formula; case; theory; remark; result
pristine β-Si₃N₄(0001); "surface N atom (bonded to 2 Si, and to Pt of the adsorbate; 0.1 Å below the adsorbate-free surface's top heavy atom) beside intact adsorbed Pt(MeCp)Me3, coverage 0.67 × 10¹⁴ cm⁻²"; r2SCAN ΔSCF on r2SCAN+rVV10 geometries; "its lab check passed, but had no case like this; the surface is metastable, as it has a lower form; partly dissociated, with a bond stretched by over 18%; at best metastable, as a reacted form is lower"; "core-level N 1s binding energy (from the vacuum level of the adsorbate-free surface, calibrated to one measured line) 401.73 eV; core-level N 1s binding-energy shift (relative to the substrate's own line) -0.91 eV; initial-state part of the N 1s shift (relative to the substrate's own line) -0.47 eV; final-state (screening) part of the N 1s shift (relative to the substrate's own line) -0.44 eV"
clean (101̄0) surface of AlN; "surface N atom (bonded to 2 Al, and to C of the adsorbate; 0.1 Å above the adsorbate-free surface's top heavy atom) beside intact adsorbed W(CO)6, coverage 1.08 × 10¹⁴ cm⁻²"; HSE06 ΔSCF on r2SCAN+rVV10 geometries; "its lab check passed, but had no case like this; at best metastable, as a reacted form is lower; a bond of the surface opens"; "core-level N 1s binding energy (from the vacuum level of the adsorbate-free surface, calibrated to one measured line) 401.50 eV; core-level N 1s binding-energy shift (relative to the substrate's own line) 0.37 eV"